DFT results

tetragonal manganese boride Mn3B2(101) surface (P4/mbm), 7.7 Å film
functional: EV93
magnetization M: 0.91 μ_B/atom

orthorhombic Fe-Co-Ni compound FeCoNi3(001) surface (Cmcm), 6.9 Å film
functional: PBEsol
magnetization M: 1.30 μ_B/atom

orthorhombic V-Co compound VCo5 (Cmmm)
functional: vdW-DF-cx
remark: doubtful
magnetization M: 0.61 μ_B/atom

tetragonal neodymium iridium silicide NdIrSi3(100) surface (I4mm), 8.4 Å film
functional: PBEsol
magnetization M: 0.67 μ_B/atom

tetragonal Fe-Pt-Pd compound Fe2PtPd(110) surface (P4/mmm), 5.7 Å film
functional: r2SCAN
magnetization M: 1.80 μ_B/atom

rhombohedral Co-Pd-Ni compound Co2PdNi5(11-20) surface (R3m), 6.3 Å film
functional: PBEsol
magnetization M: 0.92 μ_B/atom

cubic chromium manganese silicide CrMn2Si(110) surface (Fm-3m), 9.8 Å film
functional: r2SCAN
remark: doubtful
magnetization M: 0.47 μ_B/atom

hexagonal Ti-Cu-Al compound Ti2CuAl3(10-10) surface (P6_3/mmc), 8.9 Å film
functional: PBEsol
magnetization M: 0.18 μ_B/atom

rhombohedral vanadium telluride VTe2 (R3m), two-dimensional (2D) nanosheet, 4 layers
functional: vdW-DF2
magnetization M: 0.31 μ_B/atom

Mn-Sn compound Mn3Sn, (10-10)-oriented film, about 9 Å thick, with Pt for the outermost Sn
functional: HSE06
magnetization M: 3.01 μ_B/atom

tetragonal La2Co2GeSi (P4mm)
functional: LDA
magnetization M: 0.13 μ_B/atom

Tl2MnSnCl6 (R-3), (11-20) surface, 11.1 Å film
functional: r2SCAN
remark: not the ground state
magnetization M: 0.50 μ_B/atom

monoclinic magnesium vanadium oxide Mg5VO6 (C2/m)
functional: r2SCAN+D3(BJ)-ATM
magnetization M: 0.25 μ_B/atom

hexagonal Cr-Ru compound CrRu2(10-10) surface (P6_3/mmc), 10.7 Å film
functional: LDA
magnetization M: 0.16 μ_B/atom

tetragonal Nb-Mo-Fe compound Nb5Mo4Fe(101) surface (P4/mmm), 9.3 Å film
functional: HSE06
magnetization M: 0.14 μ_B/atom

Co3In (Pm-3m)
functional: MS0
magnetization M: 1.06 μ_B/atom

orthorhombic Ni-In compound Ni5In (Cmmm)
functional: PBEsol
magnetization M: 0.22 μ_B/atom

Sc5CoAg4 (P4/mmm)
functional: r2SCAN
magnetization M: 0.06 μ_B/atom

Sc3FeC4 (Immm), (010) surface, 8.6 Å film
functional: PBEsol
magnetization M: 0.03 μ_B/atom

tetragonal Hf-Nb-Mn compound HfNbMn2(110) surface (P4/mmm), 4.3 Å film
functional: r2SCAN
magnetization M: 1.04 μ_B/atom

EuC2 (I4/mmm), (100) surface, 9.5 Å film
functional: HISS
magnetization M: 2.29 μ_B/atom

tetragonal MnRh2Sb
functional: HSE06
magnetization M: 1.16 μ_B/atom

orthorhombic Ru-Co-Cu-Al compound RuCo2Cu2Al5 (Amm2)
functional: r2SCAN
magnetization M: 0.20 μ_B/atom

tetragonal VSiSb(100) surface (P4/nmm), 3.5 Å film
functional: r2SCAN+SOC
magnetization M: 0.66 μ_B/atom